Relaxed structures from a DFT study of the etch step *TaOCl + *Cl → TaOCl2(g) (the Ta is an adatom, and takes Cl from the terrace) on Ta(110) with 0.8 Cl per nm² on its terrace

They can include metastable forms and reference structures, such as a clean host or a free molecule. Learned potentials proposed many of the starting structures, and made any amorphous part.

A slab (2 Cl, 1 O and 65 Ta atoms), relaxed in r2SCAN+rVV10 with the first 32 atoms held:
68
Lattice="11.4097 0 0 -3.8032 10.7572 0 0 0 22.5" pbc="T T F"
Ta 0.951 1.345 6
Ta 3.803 1.345 6
Ta 6.656 1.345 6
Ta 9.508 1.345 6
Ta 0 4.034 6
Ta 2.852 4.034 6
Ta 5.705 4.034 6
Ta 8.557 4.034 6
Ta -0.951 6.723 6
Ta 1.902 6.723 6
Ta 4.754 6.723 6
Ta 7.606 6.723 6
Ta -1.902 9.412 6
Ta 0.951 9.412 6
Ta 3.803 9.412 6
Ta 6.656 9.412 6
Ta 0 0 8.329
Ta 2.852 0 8.329
Ta 5.705 0 8.329
Ta 8.557 0 8.329
Ta -0.951 2.689 8.329
Ta 1.902 2.689 8.329
Ta 4.754 2.689 8.329
Ta 7.606 2.689 8.329
Ta -1.902 5.379 8.329
Ta 0.951 5.379 8.329
Ta 3.803 5.379 8.329
Ta 6.656 5.379 8.329
Ta -2.852 8.068 8.329
Ta 0 8.068 8.329
Ta 2.852 8.068 8.329
Ta 5.705 8.068 8.329
Ta 0.965 1.337 10.645
Ta 6.654 1.347 10.644
Ta 9.499 1.32 10.622
Ta 2.823 4.016 10.609
Ta -0.959 6.719 10.649
Ta 4.753 6.74 10.581
Ta 7.622 6.727 10.634
Ta 1.885 6.756 10.626
Ta 6.655 9.411 10.63
Ta 3.82 1.354 10.676
Ta 0.002 4.034 10.688
Ta 5.704 4.033 10.653
Ta 8.574 4.03 10.664
Ta -1.897 9.412 10.667
Ta 0.946 9.432 10.663
Ta 3.776 9.412 10.674
Ta 3.676 5.397 12.743
Ta 2.857 0.05 12.909
Ta 5.671 0.086 12.909
Ta 7.677 2.612 12.855
Ta 10.434 2.576 12.932
Ta 1.933 2.666 12.913
Ta -1.869 5.342 12.914
Ta 6.678 5.377 12.921
Ta 0.943 5.501 12.941
Ta 8.547 7.993 12.929
Ta -0.085 8.116 12.888
Ta 5.741 8.053 12.884
Ta -3.769 10.727 12.877
Ta 4.74 10.755 12.892
Ta 4.765 2.832 13.036
Ta 2.771 8.091 13.119
O 5.192 4.684 14.23
Cl 0.255 3.86 14.732
Ta 4.651 6.571 14.837
Cl 3.008 8.045 15.736

A slab (2 Cl, 1 O and 65 Ta atoms), relaxed in r2SCAN+rVV10 with the first 32 atoms held:
68
Lattice="11.4097 0 0 -3.8032 10.7572 0 0 0 22.5" pbc="T T F"
Ta 0.951 1.345 6
Ta 3.803 1.345 6
Ta 6.656 1.345 6
Ta 9.508 1.345 6
Ta 0 4.034 6
Ta 2.852 4.034 6
Ta 5.705 4.034 6
Ta 8.557 4.034 6
Ta -0.951 6.723 6
Ta 1.902 6.723 6
Ta 4.754 6.723 6
Ta 7.606 6.723 6
Ta -1.902 9.412 6
Ta 0.951 9.412 6
Ta 3.803 9.412 6
Ta 6.656 9.412 6
Ta 0 0 8.329
Ta 2.852 0 8.329
Ta 5.705 0 8.329
Ta 8.557 0 8.329
Ta -0.951 2.689 8.329
Ta 1.902 2.689 8.329
Ta 4.754 2.689 8.329
Ta 7.606 2.689 8.329
Ta -1.902 5.379 8.329
Ta 0.951 5.379 8.329
Ta 3.803 5.379 8.329
Ta 6.656 5.379 8.329
Ta -2.852 8.068 8.329
Ta 0 8.068 8.329
Ta 2.852 8.068 8.329
Ta 5.705 8.068 8.329
Ta -0.053 3.943 10.532
Ta 6.64 1.344 10.631
Ta -0.971 6.744 10.616
Ta 1.926 6.775 10.591
Ta 4.768 6.75 10.641
Ta 3.809 9.427 10.629
Ta 0.983 1.323 10.692
Ta 3.805 1.339 10.668
Ta 9.524 1.348 10.655
Ta 2.859 4.019 10.653
Ta 5.723 4.042 10.658
Ta 8.546 4.043 10.701
Ta 7.598 6.734 10.658
Ta -1.903 9.414 10.657
Ta 0.929 9.414 10.726
Ta 6.665 9.424 10.66
Ta 0.837 5.205 12.553
Ta 0.011 0.056 12.929
Ta 5.714 0.101 12.903
Ta 7.545 2.597 12.949
Ta 4.756 2.714 12.879
Ta 3.823 5.445 12.876
Ta 6.68 5.384 12.905
Ta 5.702 8.044 12.922
Ta 8.519 8.128 12.918
Ta -0.98 10.75 12.891
Ta 4.783 10.72 12.864
Ta -0.899 2.669 12.954
Ta -1.939 5.522 12.961
Ta 2.886 8.07 12.976
Ta -0.011 7.929 13.071
Ta 1.888 2.742 13.251
O 1.52 7.767 14.517
Cl 8.928 3.779 14.747
Ta 1.832 5.836 14.761
Cl 1.86 3.543 15.731

A slab (2 Cl, 1 O and 65 Ta atoms), relaxed in r2SCAN+rVV10 with the first 32 atoms held:
68
Lattice="11.4097 0 0 -3.8032 10.7572 0 0 0 22.5" pbc="T T F"
Ta 0.951 1.345 6
Ta 3.803 1.345 6
Ta 6.656 1.345 6
Ta 9.508 1.345 6
Ta 0 4.034 6
Ta 2.852 4.034 6
Ta 5.705 4.034 6
Ta 8.557 4.034 6
Ta -0.951 6.723 6
Ta 1.902 6.723 6
Ta 4.754 6.723 6
Ta 7.606 6.723 6
Ta -1.902 9.412 6
Ta 0.951 9.412 6
Ta 3.803 9.412 6
Ta 6.656 9.412 6
Ta 0 0 8.329
Ta 2.852 0 8.329
Ta 5.705 0 8.329
Ta 8.557 0 8.329
Ta -0.951 2.689 8.329
Ta 1.902 2.689 8.329
Ta 4.754 2.689 8.329
Ta 7.606 2.689 8.329
Ta -1.902 5.379 8.329
Ta 0.951 5.379 8.329
Ta 3.803 5.379 8.329
Ta 6.656 5.379 8.329
Ta -2.852 8.068 8.329
Ta 0 8.068 8.329
Ta 2.852 8.068 8.329
Ta 5.705 8.068 8.329
Ta 6.653 1.327 10.647
Ta -0.025 4.004 10.598
Ta 2.83 4.013 10.605
Ta 5.722 4.009 10.627
Ta 8.564 4.025 10.649
Ta 1.905 6.75 10.612
Ta 4.776 6.773 10.592
Ta -1.904 9.435 10.644
Ta 9.515 1.334 10.658
Ta 0.963 1.356 10.677
Ta 3.813 1.357 10.684
Ta -0.981 6.74 10.657
Ta 7.604 6.726 10.702
Ta 0.92 9.424 10.658
Ta 3.785 9.41 10.663
Ta 6.649 9.415 10.662
Ta 3.925 5.435 12.737
Ta 0.884 5.377 12.819
Ta 2.8 0.02 12.907
Ta 11.364 0.044 12.884
Ta 7.63 2.636 12.885
Ta -0.903 2.719 12.888
Ta 4.828 2.694 12.94
Ta 9.447 5.39 12.86
Ta 4.732 10.704 12.897
Ta 1.855 10.75 12.873
Ta 6.698 5.263 12.975
Ta 2.828 8.011 12.988
Ta -0.048 8.096 12.983
Ta 5.638 8.057 12.97
Ta -2.838 8.189 12.963
Ta 1.93 2.816 13.103
O 1.354 7.053 14.262
Cl 7.256 6.971 14.777
Ta 2.458 5.47 14.865
Cl 2.561 3.184 15.638

A slab (2 Cl, 1 O and 65 Ta atoms), relaxed in r2SCAN+rVV10 with the first 32 atoms held:
68
Lattice="11.4097 0 0 -3.8032 10.7572 0 0 0 25" pbc="T T F"
Ta 0.951 1.345 6
Ta 3.803 1.345 6
Ta 6.656 1.345 6
Ta 9.508 1.345 6
Ta 0 4.034 6
Ta 2.852 4.034 6
Ta 5.705 4.034 6
Ta 8.557 4.034 6
Ta -0.951 6.723 6
Ta 1.902 6.723 6
Ta 4.754 6.723 6
Ta 7.606 6.723 6
Ta -1.902 9.412 6
Ta 0.951 9.412 6
Ta 3.803 9.412 6
Ta 6.656 9.412 6
Ta 0 0 8.329
Ta 2.852 0 8.329
Ta 5.705 0 8.329
Ta 8.557 0 8.329
Ta -0.951 2.689 8.329
Ta 1.902 2.689 8.329
Ta 4.754 2.689 8.329
Ta 7.606 2.689 8.329
Ta -1.902 5.379 8.329
Ta 0.951 5.379 8.329
Ta 3.803 5.379 8.329
Ta 6.656 5.379 8.329
Ta -2.852 8.068 8.329
Ta 0 8.068 8.329
Ta 2.852 8.068 8.329
Ta 5.705 8.068 8.329
Ta 0.964 1.337 10.644
Ta 6.654 1.347 10.643
Ta 9.499 1.32 10.624
Ta 2.823 4.016 10.609
Ta -0.959 6.72 10.649
Ta 4.753 6.739 10.58
Ta 7.622 6.727 10.634
Ta 1.884 6.755 10.627
Ta 6.655 9.412 10.63
Ta 3.82 1.353 10.676
Ta 0.001 4.034 10.688
Ta 5.704 4.033 10.653
Ta 8.574 4.03 10.664
Ta -1.897 9.412 10.667
Ta 0.946 9.431 10.663
Ta 3.777 9.412 10.675
Ta 3.677 5.395 12.743
Ta 2.857 0.05 12.91
Ta 5.672 0.085 12.908
Ta 7.678 2.611 12.854
Ta 10.435 2.576 12.933
Ta 1.933 2.665 12.912
Ta -1.868 5.343 12.912
Ta 6.678 5.377 12.921
Ta 0.944 5.5 12.943
Ta 8.547 7.993 12.928
Ta -0.085 8.115 12.888
Ta 5.74 8.053 12.883
Ta -3.768 10.728 12.876
Ta 4.741 10.755 12.893
Ta 4.765 2.83 13.036
Ta 2.771 8.089 13.12
O 5.194 4.684 14.23
Cl 0.258 3.857 14.733
Ta 4.653 6.571 14.837
Cl 3.008 8.042 15.738

A molecule (2 Cl, 1 O and 1 Ta atoms, net moment 1 μB), relaxed in r2SCAN+rVV10:
4
pbc="F F F"
Ta -0.016 -0.026 -0.01
O -0.838 -1.426 -0.52
Cl 2.252 -0.268 0.046
Cl -1.398 1.72 0.485

A slab (2 Cl, 1 O and 65 Ta atoms), relaxed in r2SCAN+rVV10 with the first 32 atoms held:
68
Lattice="11.4097 0 0 -3.8032 10.7572 0 0 0 25" pbc="T T F"
Ta 0.951 1.345 6
Ta 3.803 1.345 6
Ta 6.656 1.345 6
Ta 9.508 1.345 6
Ta 0 4.034 6
Ta 2.852 4.034 6
Ta 5.705 4.034 6
Ta 8.557 4.034 6
Ta -0.951 6.723 6
Ta 1.902 6.723 6
Ta 4.754 6.723 6
Ta 7.606 6.723 6
Ta -1.902 9.412 6
Ta 0.951 9.412 6
Ta 3.803 9.412 6
Ta 6.656 9.412 6
Ta 0 0 8.329
Ta 2.852 0 8.329
Ta 5.705 0 8.329
Ta 8.557 0 8.329
Ta -0.951 2.689 8.329
Ta 1.902 2.689 8.329
Ta 4.754 2.689 8.329
Ta 7.606 2.689 8.329
Ta -1.902 5.379 8.329
Ta 0.951 5.379 8.329
Ta 3.803 5.379 8.329
Ta 6.656 5.379 8.329
Ta -2.852 8.068 8.329
Ta 0 8.068 8.329
Ta 2.852 8.068 8.329
Ta 5.705 8.068 8.329
Ta 3.798 1.348 10.644
Ta 9.517 1.339 10.624
Ta 6.658 1.353 10.639
Ta 2.869 4.008 10.638
Ta 5.717 4.026 10.643
Ta 8.566 4.025 10.63
Ta 1.901 6.722 10.636
Ta 0.936 9.44 10.634
Ta 3.797 9.446 10.601
Ta 0.951 1.338 10.656
Ta 0.012 4.026 10.656
Ta -0.95 6.735 10.699
Ta 4.757 6.735 10.659
Ta 7.611 6.722 10.659
Ta -1.915 9.41 10.659
Ta 6.638 9.397 10.668
Ta 2.803 8.258 12.82
Ta 2.786 0.023 12.9
Ta 8.542 0.01 12.876
Ta 5.636 0.073 12.908
Ta -0.927 2.639 12.887
Ta 1.978 2.667 12.913
Ta 4.828 2.664 12.898
Ta 7.653 2.678 12.887
Ta 0.994 5.287 12.92
Ta 6.745 5.331 12.866
Ta 9.49 5.329 12.935
Ta 3.86 5.352 12.912
Ta 8.468 8.101 12.891
Ta 7.572 10.738 12.895
Ta 5.609 8.02 13.012
Ta 0.044 8.155 12.981
O 3.943 7.023 14.257
Cl -0.498 6.448 14.803
Ta 2.163 6.647 14.951
Cl 1.897 6.193 17.207

A slab (2 Cl, 1 O and 65 Ta atoms), relaxed in r2SCAN+rVV10 with the first 32 atoms held:
68
Lattice="11.4097 0 0 -3.8032 10.7572 0 0 0 25" pbc="T T F"
Ta 0.951 1.345 6
Ta 3.803 1.345 6
Ta 6.656 1.345 6
Ta 9.508 1.345 6
Ta 0 4.034 6
Ta 2.852 4.034 6
Ta 5.705 4.034 6
Ta 8.557 4.034 6
Ta -0.951 6.723 6
Ta 1.902 6.723 6
Ta 4.754 6.723 6
Ta 7.606 6.723 6
Ta -1.902 9.412 6
Ta 0.951 9.412 6
Ta 3.803 9.412 6
Ta 6.656 9.412 6
Ta 0 0 8.329
Ta 2.852 0 8.329
Ta 5.705 0 8.329
Ta 8.557 0 8.329
Ta -0.951 2.689 8.329
Ta 1.902 2.689 8.329
Ta 4.754 2.689 8.329
Ta 7.606 2.689 8.329
Ta -1.902 5.379 8.329
Ta 0.951 5.379 8.329
Ta 3.803 5.379 8.329
Ta 6.656 5.379 8.329
Ta -2.852 8.068 8.329
Ta 0 8.068 8.329
Ta 2.852 8.068 8.329
Ta 5.705 8.068 8.329
Ta 3.79 1.311 10.598
Ta 2.825 3.976 10.598
Ta 5.725 4.042 10.615
Ta 1.878 6.739 10.64
Ta 4.809 6.774 10.602
Ta -1.911 9.424 10.643
Ta 0.947 9.418 10.643
Ta 6.678 1.329 10.655
Ta 9.516 1.343 10.665
Ta 0.95 1.356 10.693
Ta -0.006 4.038 10.675
Ta 8.574 4.013 10.667
Ta -0.964 6.723 10.655
Ta 7.617 6.711 10.671
Ta 3.806 9.414 10.656
Ta 6.648 9.41 10.674
Ta 3.702 5.463 12.663
Ta 4.777 2.661 12.825
Ta 2.858 0.052 12.879
Ta -0.883 2.645 12.913
Ta 9.516 5.338 12.878
Ta 0.88 5.427 12.927
Ta -0.043 8.094 12.889
Ta 2.788 8.125 12.905
Ta 8.553 8.067 12.865
Ta -3.773 10.737 12.913
Ta 1.96 10.695 12.873
Ta 4.819 10.723 12.913
Ta 7.643 2.665 12.981
Ta 6.627 5.335 13.004
Ta 5.676 8.036 13.011
Ta 2.001 2.755 13.139
O 6.165 3.586 14.24
Ta 4.389 4.367 14.898
Cl 5.953 6.362 15.305
Cl 2.328 3.423 15.684

A slab (2 Cl, 1 O and 65 Ta atoms), relaxed in r2SCAN+rVV10 with the first 32 atoms held:
68
Lattice="11.4097 0 0 -3.8032 10.7572 0 0 0 25" pbc="T T F"
Ta 0.951 1.345 6
Ta 3.803 1.345 6
Ta 6.656 1.345 6
Ta 9.508 1.345 6
Ta 0 4.034 6
Ta 2.852 4.034 6
Ta 5.705 4.034 6
Ta 8.557 4.034 6
Ta -0.951 6.723 6
Ta 1.902 6.723 6
Ta 4.754 6.723 6
Ta 7.606 6.723 6
Ta -1.902 9.412 6
Ta 0.951 9.412 6
Ta 3.803 9.412 6
Ta 6.656 9.412 6
Ta 0 0 8.329
Ta 2.852 0 8.329
Ta 5.705 0 8.329
Ta 8.557 0 8.329
Ta -0.951 2.689 8.329
Ta 1.902 2.689 8.329
Ta 4.754 2.689 8.329
Ta 7.606 2.689 8.329
Ta -1.902 5.379 8.329
Ta 0.951 5.379 8.329
Ta 3.803 5.379 8.329
Ta 6.656 5.379 8.329
Ta -2.852 8.068 8.329
Ta 0 8.068 8.329
Ta 2.852 8.068 8.329
Ta 5.705 8.068 8.329
Ta 0.954 1.339 10.64
Ta 9.503 1.336 10.647
Ta -0.009 4.033 10.635
Ta 2.811 4.022 10.597
Ta -0.959 6.725 10.642
Ta 4.749 6.731 10.623
Ta 7.623 6.726 10.638
Ta 6.662 9.421 10.632
Ta 6.655 1.345 10.652
Ta 3.819 1.358 10.679
Ta 5.693 4.032 10.661
Ta 8.566 4.031 10.65
Ta 1.883 6.74 10.667
Ta -1.892 9.413 10.657
Ta 0.951 9.426 10.668
Ta 3.792 9.407 10.672
Ta 3.619 5.373 12.779
Ta 2.838 0.039 12.896
Ta 5.667 0.071 12.904
Ta 7.682 2.622 12.857
Ta -0.911 2.663 12.884
Ta 1.887 2.696 12.889
Ta -1.864 5.331 12.903
Ta 0.867 5.411 12.887
Ta 6.651 5.363 12.913
Ta -2.828 8.02 12.906
Ta -0.06 8.106 12.885
Ta 5.759 8.079 12.886
Ta -3.782 10.748 12.902
Ta 4.742 10.74 12.888
Ta 4.776 2.799 13.017
Ta 2.826 8.065 13.179
O 5.143 4.788 14.239
Ta 4.826 6.614 14.992
Cl 2.971 8.04 15.671
Cl 5.954 6.664 17.009
